Calculated properties

Q: What does r²SCAN give for Na₄Ag [I4₁/a]?
A: The DOS at EF is 0.37 per eV per atom.

Q: What does r2SCAN+U give for BaLa₂NiO₅ [Immm]?
A: The net spin moment is 0.00 μ_B/atom.